[PBEsol] NiAs-type MgTe in P63/mmc, Sn substituting for Te, 1 in 36 (remark: doubtful): substitution energy = 2.97 eV
[r2SCAN+rVV10] Si4 V1 W1 in P4/mmm, Ge_Si (next to 5 Si, 1 V and 4 W), 1/16 substitution (remark: doubtful: it includes the strain energy of another functional's geometry): substitution energy = 0.76 eV
[AM05] ordered In0.875Al0.125P0.25Sb0.75 in Pm, Mg_In (site 3 of 7), 1/14 substitution (remark: doubtful: it includes the strain energy of another functional's geometry): substitution energy = 0.04 eV
[SOGGA] fluorite-type platinum dialuminide, Mg_Pt, 1/8 substitution (remark: doubtful: it includes the strain energy of another functional's geometry): substitution energy = 3.81 eV
[HSE06+D3(BJ)] Mo1 S3 Ta1 Te1 in Pm, N_S (site 1 of 6), 1/12 substitution: substitution energy = 2.62 eV
[r2SCAN+rVV10] Sn2Sb2Te5 in P-3m1, Ge substituting for Sb, 1 in 8 (remark: doubtful): substitution energy = 0.10 eV
[PBEsol] Mg2 O3 Zn1 in P42/mmc, Hg_Zn, 1/8 substitution: substitution energy = 2.59 eV
[r2SCAN+D3(BJ)] Mg1 O6 Sc2 Sn1 in R3, Ag_Mg, 1/4 substitution: substitution energy = 6.96 eV
[r2SCAN+rVV10] Au1 La2 Pt1 Zn4 in Amm2, Ni_Pt, 1/4 substitution: substitution energy = 1.67 eV
[PBEsol] Br3 I1 Na1 in P-1, S_Br (3-fold site), 1/18 substitution: substitution energy = 1.60 eV
[PBEsol] As2 Ga2 In5 P5 in Imm2, Sb_As (next to 4 In), 1/4 substitution: substitution energy = 0.59 eV
[r²SCAN] Ge1 O4 Ti1 in Pmmm, Hf_Ti (site 1 of 2), 1/8 substitution (remark: doubtful): substitution energy = -0.63 eV
[SCAN+rVV10] Mo1 P3 Ta1 W1 in P-6m2, Nb_Ta (site 1 of 2), 1/6 substitution (remark: doubtful: it includes the strain energy of another functional's geometry): substitution energy = -0.35 eV
[PBEsol] Al1 Co1 Ni1 Ti1 in F-43m, Pt_Co, 1/8 substitution: substitution energy = -0.73 eV
[HSE06] Cu1 S3 Sr1 Y1 in Cmcm, As_S (5-fold site), 1/18 substitution (remark: doubtful: it includes the strain energy of another functional's geometry): substitution energy = 3.26 eV
[PET-OMat-S (machine-learned potential)] Cd6STe5 in C222, As substituting for Te (site 1 of 3), 1 in 20: substitution energy = 1.04 eV
[PBEsol] trititanium aluminide (Ti3Al) in I4/mmm, Pb_Al, 1/9 substitution: substitution energy = 0.68 eV
[PBEsol] Al1 Ge1 Ni4 in Pmc21, Tl_Al, 1/4 substitution: substitution energy = 2.72 eV
[r2SCAN+D3(BJ)] ordered Sb2Se0.5Te2.5 in Cm, Br_Te (site 3 of 5), 1/15 substitution (remark: doubtful: it includes the strain energy of another functional's geometry): substitution energy = -0.45 eV
[HSE06] ordered PtNiGe0.5Si0.5 in P4mm, Pd_Ni, 1/8 substitution: substitution energy = 0.08 eV
[MACE-MPA-0+D3(BJ) (machine-learned potential)] Cs1 H1 Se1 in R3m, Sb_Se, 1/16 substitution: substitution energy = 2.25 eV
[SevenNet-0 (machine-learned potential)] anti-ThCr2Si2-type La2BiO2, B_O, 1/10 substitution: substitution energy = 7.32 eV
[r2SCAN+rVV10] In2 Ni1 Te4 in I-4, Pt_Ni, 1/5 substitution (remark: doubtful: it includes the strain energy of another functional's geometry): substitution energy = 0.09 eV
[LDA] Co1 Ti2 in Fd-3m, Bi_Ti (6-fold site), 1/16 substitution (remark: doubtful: it includes the strain energy of another functional's geometry): substitution energy = 0.89 eV
[PET-OMat-S (machine-learned potential)] Co8 Nb3 Pt1 in P3m1, Mo_Nb (next to 12 Co, 1 Nb and 3 Pt), 1/9 substitution (remark: not the ground state): substitution energy = 0.92 eV
[PBEsol] copper(I) tetracyanoborate (CuBC4N4) in P-43m, Ga_N, 1/16 substitution: substitution energy = 4.52 eV
[PBEsol] Ca1 Mn3 O12 V4 in Im-3, Se_O, 1/24 substitution: substitution energy = 5.56 eV
[PBEsol] Ga3 Pt4 Si1 Y2 in P-4m2, As_Si, 1/4 substitution: substitution energy = 0.69 eV
[r2SCAN+D3(BJ)] Hf1 S7 Se1 Sn3 in Cm, As_S (site 5 of 7), 1/14 substitution: substitution energy = 2.24 eV
[HSE06] Ga1 Te1 Y2 in C2/c, Al_Ga, 1/10 substitution: substitution energy = 0.43 eV
[r2SCAN+D3(BJ)] 6H-SiC in P63mc, Ge substituting for C (site 3 of 3), 1 in 24: substitution energy = 5.25 eV
[r2SCAN+rVV10] TaNi in P63/mmc, Pd substituting for Ni, 1 in 18: substitution energy = 0.24 eV